wurtzite CoO(0001) with 5.7 bridging OH per nm² (a model of cobalt's native oxide), MoO2Cl2 adsorbed on a full inhibitor layer of acetylacetone (enol) (bound by Hacac + OH* → C5H7O2* + H2O; 2.8 per nm²), less one molecule per cell,, 1.40 nm² cell by optB88-vdW//r²SCAN+rVV10 (remark: not checked against measurements; includes a rearrangement of the surface; this method nearly closes the oxide's gap) => adsorption energy of the intact molecule, negative when bound -3.22 eV
bare W(110), reaction [C4H9S]* + Mo(C6H6)2 → [C4H9S]Mo(C6H6)* + C6H6 at a full inhibitor layer of butanethiol (bound by BuSH → C4H9S* + ½ H2; 6.1 per nm²), less one molecule per cell,, 1.48 nm² cell, gas at 10 Pa by transition-state theory on optB88-vdW//r²SCAN+rVV10 (remark: not checked against measurements; from a constrained structure, not a true saddle; the reference layer relaxed to a lower form; the top is only an upper limit; the top may be a constrained point on the way into the layer; with estimated vibrations) => log10 of the forward rate constant from the adsorbed state (s⁻¹) at 250 °C -24.2
amorphous SiO2 dried to 1.4 free OH per nm², with strained Si atoms exposed, reaction RuCp2 → Ru(C5H5)* + C5H5* (opening one of the surface's Si-O bonds; RuCp2 = bis(cyclopentadienyl)ruthenium), 1.45 nm² surface unit cell, gas-phase pressure of 10 Pa by transition-state theory on ωB97M-V//r²SCAN+rVV10 (remark: r2SCAN+rVV10 missed its lab check on sticking probabilities; an unconfirmed saddle; one patch of a glass that a learned potential made; the slab has a lower form; with estimated vibrations) => Arrhenius parameter Ea for the rate constant from the adsorbed state at 250 °C 1.19 eV, log10 of the forward rate constant from the adsorbed state (s⁻¹) at 250 °C 0.7, decadic logarithm of the reverse reaction rate constant, k in s⁻¹, at 250 °C 9.3, log₁₀ of the forward reaction rate per surface site (s⁻¹) at 250 °C, back reaction ignored -4.4
amorphous HfO2 with 6.7×10¹⁴ OH/cm², H2O adsorbed on a full inhibitor layer of butyltrihydroxysilane (bound by Si(nBu)(OH)3 + OH* → SiC4H11O3* + H2O; 4.2 per nm²), 1.19 nm² supercell by transition-state theory on rev-vdW-DF2//r²SCAN+rVV10 (remark: r2SCAN+rVV10 missed its lab check on layers' densities and losses; one patch of a glass that a learned potential made; the reference surface relaxed to a lower form) => Arrhenius parameter Ea of molecular desorption at 250 °C 0.69 eV, log10 k_des (k_des in s⁻¹) for desorption of the intact molecule at 150 °C 8.1, log10 k_des (k_des in s⁻¹) for desorption of the intact molecule at 250 °C 9.7, log10 k_des (k_des in s⁻¹) for desorption of the intact molecule at 350 °C 10.8, log10 k_des (k_des in s⁻¹) for desorption of the intact molecule at 450 °C 11.5
amorphous Si2N2O functionalized with NH2 at 1.7/nm², OH at 3.4/nm² and NH at 3.4/nm², bis(ethylbenzene)molybdenum adsorbed, 1.18 nm² supercell by r²SCAN+rVV10 (remark: not checked against measurements; one patch of a glass that a learned potential made; the slab has a lower form) => adsorption energy of the intact molecule, negative when bound -0.97 eV
amorphous MoO3 with an OH density of 4.1 nm⁻², as a model of native Mo oxide, reaction O-H* + Mo(MeCp)(CO)2(NO) → O-Mo(CO)2(NO)* + MeCpH (Mo(MeCp)(CO)2(NO) = dicarbonyl(methylcyclopentadienyl)(nitrosyl)molybdenum), 1.46 nm² supercell by HSE06-D3(BJ)//r²SCAN+rVV10 (remark: not checked against measurements; one patch of a glass that a learned potential made) => energy change of reaction from isolated reactants to adsorbed products -0.98 eV
clean distorted cubic-phase TaN(100), reaction Mo(cht)(CO)3 → Mo(cht)(CO)2* + CO* (Mo(cht)(CO)3 = tricarbonyl(cycloheptatriene)molybdenum), 1.54 nm² surface unit cell, gas-phase pressure of 10 Pa by transition-state theory on rev-vdW-DF2//r²SCAN+rVV10 (remark: this method missed its lab check on sticking probabilities; a structure isn't fully relaxed; its electronic state is in doubt; the adsorbed molecule has a nearly broken bond; the ideal slab's distortion is peculiar to this cell; with estimated vibrations) => log10 of the forward rate constant from the adsorbed state (s⁻¹) at 250 °C -3.0
bare Pt(111) slab, reaction C2H5O* + H2O → EtOH + OH* at a full inhibitor layer of ethanol (bound by EtOH → C2H5O* + ½ H2; 4.2 per nm²), 1.67 nm² supercell by RPBE//r²SCAN+rVV10 (remark: r2SCAN+rVV10 missed its lab check on layers' densities and losses; other bonds change too) => ΔE‡ (from the adsorbed state) 1.43 eV, transition-state energy relative to the separated reactants 1.32 eV, energy change of reaction from isolated reactants to adsorbed products 0.33 eV, energy of the separated products relative to the separated reactants -0.03 eV, desorption energy of the gaseous by-product -0.36 eV
amorphous WO3 with 4.1 OH/nm² (model of the native oxide on W), reaction C2H5O* + H2 → EtOH + H* at a full inhibitor layer of ethanol (bound by EtOH + OH* → C2H5O* + H2O; 3.4 per nm²), 1.46 nm² surface unit cell, gas-phase pressure of 10 Pa by transition-state theory on HSE06-D3(BJ)//r²SCAN+rVV10 (remark: r2SCAN+rVV10 missed its lab check on layers' densities and losses; one patch of a glass that a learned potential made) => Arrhenius parameter Ea for the rate constant from the adsorbed state at 250 °C 2.00 eV, log10 of the forward rate constant from the adsorbed state (s⁻¹) at 250 °C -9.0, decadic logarithm of the reverse reaction rate constant, k in s⁻¹, at 250 °C 4.6, lg of the reactive collision probability at the surface at 250 °C -21.4
bare Cu(110), reaction MoCl5 → MoCl5* (between the inhibitors) at a full inhibitor layer of aniline (bound by aniline → C6H6N* + ½ H2; 3.7 per nm²), 1.08 nm² cell by r²SCAN+rVV10 (remark: not checked against measurements; the adsorbed precursor is ionized, so this holds only at about one per cell; the top may be a constrained point on the way into the layer) => ΔE‡ (from the adsorbed state) 0.34 eV
β-Si3N4(0001) with 6.0 Cl and 6.0 NH per nm², reaction HfCl4 → HfCl4 (which only trades Cl with the surface, and is left with no bond to it), 1.50 nm² cell, gas at 10 Pa by transition-state theory on r²SCAN+rVV10 (remark: this method missed its lab check on sticking probabilities) => Arrhenius parameter Ea for the rate constant from the adsorbed state at 250 °C 1.65 eV, log10 of the frequency factor for reaction of the adsorbed molecule in s⁻¹ at 250 °C 11.8, log10 of the forward rate constant from the adsorbed state (s⁻¹) at 250 °C -4.1, log₁₀ of the forward reaction rate per surface site (s⁻¹) at 250 °C, back reaction ignored -14.0
clean TiN(100), full inhibitor layer of benzoic acid (bound by PhCOOH → C7H5O2* + ½ H2), in-plane cell area 1.78 nm², areal density of 5.6 molecules/nm² by r²SCAN+rVV10 (remark: this method missed its lab check on layers' densities and losses; its electronic state is in doubt) => reaction energy per molecule, averaged over the layer -2.64 eV
bare Mo(110) versus hydroxylated monoclinic HfO2(-111), with 2.3 terminal OH and 2.3 bridging OH per nm², initial uptake of MoCl5 with no inhibitor, under 10 Pa of precursor by transition-state theory on r²SCAN+rVV10 (no better than guessing on published processes) (remark: this method missed its lab check on sticking probabilities; first steps on ideal surfaces, not a film's selectivity; this approach missed its lab check on selectivity; uptake on Mo(110) may be too high; uptake on crystalline HfO2 may be too high) => log10 of the uptake rate on Mo(110) over that on crystalline HfO2 (250 °C) 0.0, log10 of the uptake rate on Mo(110) over that on crystalline HfO2 (400 °C) 0.0, log10 of the uptake rate on Mo(110) over that on crystalline HfO2 (550 °C) 0.0
Ru(0001), with a quarter layer of O in hcp hollows (2×2), reaction Ru(EtCp)2 → C14H17Ru* + H* (by C-H scission, with the H going to the surface's O; Ru(EtCp)2 = bis(ethylcyclopentadienyl)ruthenium) at a full inhibitor layer of aniline (bound by aniline → C6H6N* + ½ H2; 4.0 per nm²), 1.76 nm² cell by r²SCAN+rVV10 (remark: not checked against measurements; the inhibitors move aside, over an unknown barrier) => transition-state energy relative to the separated reactants 1.81 eV, ΔE‡ (from the adsorbed state) 2.52 eV, inhibitor-induced shift in transition-state energy (inhibited minus uninhibited surface, each at its best site) 2.62 eV, energy change of reaction from isolated reactants to adsorbed products 1.25 eV
Co(0001) at full monolayer H* coverage on fcc sites, MoF6 adsorbed, 0.84 nm² supercell by optB88-vdW//r²SCAN+rVV10 (remark: not checked against measurements; crowded by its periodic images; the adsorbed molecule is an ion) => adsorption energy of the intact molecule, negative when bound -0.63 eV
hydroxylated hexagonal La2O3(0001), with 10.0 OH per nm², reaction O-H* + MoO2Cl2 → O-MoOCl2(OH)*, 1.20 nm² cell, gas at 10 Pa by transition-state theory on rev-vdW-DF2//r²SCAN+rVV10 (remark: this method missed its lab check on sticking probabilities; a higher saddle may lie on the way; includes a surface proton's move; other bonds change too; the product can fall back, so it assumes a further step that takes 1 s; the saddle may be that of another motion; the slab has a lower form; the surface has many forms, and lower ones may exist; with estimated vibrations) => log10 of the site-normalised net rate (s⁻¹) at 150 °C, parallel reactions not considered -8.8, log10 of the site-normalised net rate (s⁻¹) at 250 °C, parallel reactions not considered -7.0, log10 of the site-normalised net rate (s⁻¹) at 350 °C, parallel reactions not considered -5.8, log10 of the site-normalised net rate (s⁻¹) at 450 °C, parallel reactions not considered -5.0
Si(100)-(2×1), with one H on each dimer atom, carrying the product of MoOF4 → MoOF4* (with new covalent bonds, with further changes of bonds), reaction MoF4(μ-O)* + H2 → MoHF3(μ-O)* + HF, 1.18 nm² cell, gas at 10 Pa by transition-state theory on HSE06-D3(BJ)//r²SCAN+rVV10 (remark: not checked against measurements; a higher saddle may lie on the way; other bonds change too; the precursor's own reaction is doubtful; the saddle may be that of another motion) => log10 of the site-normalised net rate (s⁻¹) at 150 °C, parallel reactions not considered -6.1, log10 of the site-normalised net rate (s⁻¹) at 250 °C, parallel reactions not considered -4.0, log10 of the site-normalised net rate (s⁻¹) at 350 °C, parallel reactions not considered -2.6, log10 of the site-normalised net rate (s⁻¹) at 450 °C, parallel reactions not considered -1.5